revPBE run on tungsten disulfide (WS2), atomically thin sheet (remark: without LO-TO splitting) finished: highest phonon wavenumber at q = 0 (without LO–TO splitting) = 419 1/cm
WC run on trigonal Pd5NiTe6 (palladium nickel telluride) (P-3m1), on the lattice of Cr5NiTe6 finished: D(E) averaged from about 0.4 eV below to about 0.4 eV above E_F = 0.594 states/eV per atom
optB88-vdW run on hexagonal Re1 S1 Se1 (P63mc) (remark: without LO-TO splitting) finished: highest phonon wavenumber at q = 0 (without LO–TO splitting) = 349 1/cm
PET-MAD-S 1.6+D3(BJ) (machine-learned potential) run on Sb2SSeTe (R3m), -1.5% biaxial strain in the (0001) plane finished: frequency of the lowest Γ-point optical mode (negative values denote imaginary frequencies) = 43.96 1/cm
GGA-PBE run on hafnium diselenide (HfSe2), atomically thin sheet, +0.8% uniaxial strain in its plane, at right angles to a shortest lattice vector finished: frequency of the lowest Γ-point optical mode (negative values denote imaginary frequencies) = 89.57 1/cm
GGA-PBEsol run on tetragonal HZO (HfZrO4) (I-4m2) (remark: without LO-TO splitting) finished: highest phonon wavenumber at q = 0 (without LO–TO splitting) = 638 1/cm
PET-OMat-S (machine-learned potential) run on trigonal InGaSb2 (indium gallium antimonide) (P3m1) (remark: without LO-TO splitting) finished: highest phonon wavenumber at q = 0 (without LO–TO splitting) = 190 1/cm
PBE+U run on rutile nickel(II) fluoride (P42/mnm) finished: calculated lowest direct band-gap energy E_dir = 5.406 eV; vs lab value: band gap 9.0 eV
HSE06@PBE run on rhombohedral SrPbF4 (strontium lead fluoride) (R-3m), -2% biaxial strain in the (0001) plane finished: calculated lowest direct band-gap energy E_dir = 6.311 eV
GFN1-xTB (tight binding) run on monoclinic C1 Ge8 Si7 (Cm), at 4 GPa finished: V/N = 20.5 Å³ per atom
GGA-PBE run on rhombohedral Cd1 O6 Si2 Zn1 (R3), +1% uniaxial strain along [1-100] (remark: doubtful) finished: hole effective mass (harmonic mean over directions) = 2.148 m_0
EAM (force field) run on W3Mo (R-3m), +2% biaxial strain in the (0001) plane finished: total energy per atom referenced to zero strain = 20.62 meV atom⁻¹, mean in-plane stress σ_∥ (positive = tensile) = 10.23 GPa
r²SCAN run on CsCrAs2O7 (P-1) finished: maximum local spin moment = 2.860 μB
rSCAN run on monoclinic Br3 Cs1 I3 Rb1 Sn1 (C2) (remark: doubtful: it includes the strain energy of another functional's geometry) finished: formation energy = -1.34 eV atom⁻¹
GGA-PBEsol run on MnSiSb2 (P3m1), -1.5% biaxial strain in the (0001) plane finished: magnetization M = 0.81 μ_B/atom
PET-OMat-S (machine-learned potential) run on Cr2CN (P-6m2), +2.4% biaxial strain in the (10-10) plane, other dimensions held finished: total energy per atom referenced to zero strain = 25.42 meV atom⁻¹, mean in-plane stress σ_∥ (positive = tensile) = 19.50 GPa
GGA-PBEsol run on CsBiO3 (Pm-3m), -0.8% uniaxial strain along [001] finished: V/N = 16.3 Å³ per atom
HSE run on zircon thorium germanate, -1% uniaxial strain along [100] finished: calculated lowest direct band-gap energy E_dir = 5.965 eV
r2SCAN+rVV10 run on tetragonal Na2PtH4 (sodium platinum hydride) (I4/mmm) finished: calculated band gap = 2.50 eV
GGA-PBE run on Y2InN3 (P-3m1), on the lattice of Sc2InN3 (remark: without LO-TO splitting) finished: highest phonon wavenumber at q = 0 (without LO–TO splitting) = 659 1/cm
optB88-vdW run on monoclinic Mo1 S2 Se2 W1 (Cm) (remark: doubtful: it includes the strain energy of another functional's geometry) finished: formation energy = -0.80 eV atom⁻¹
PET-OMat-S (machine-learned potential) run on tetragonal As1 Ba2 O6 V1 (P4/mmm) finished: frequency of the lowest Γ-point optical mode (negative values denote imaginary frequencies) = -292.9 1/cm
GGA-PBEsol run on RbAu3S2 (C2/m) (remark: doubtful: it includes the strain energy of another functional's geometry) finished: formation energy = -0.25 eV atom⁻¹
PET-MAD-S 1.6 (machine-learned potential) run on cubic AgSb3 (silver antimonide) (Pm-3m) finished: formation energy = 0.38 eV atom⁻¹